Cs2NaCrF6 (space group R-3m) by r²SCAN+U -> ΔHf -3.14 eV per atom
Sn(PO4)F (space group Pnma) by r2SCAN meta-GGA -> ΔHf -2.29 eV per atom
La3GaO6 (space group Cmc21) by r2SCAN meta-GGA -> ΔHf -3.34 eV per atom
AgAlSe2 (space group P42/m) by r²SCAN+rVV10 -> ΔHf -0.61 eV per atom